Calculated properties

With rev-vdW-DF2, we obtain for HfZrTaCu intermetallic [I4/mmm] (remark: doubtful: it includes the strain energy of another functional's geometry) a HfZr$_2$Cu–HfTa$_2$Cu mixing energy (P4/mmm endmembers as reference) of 35.59 meV per atom.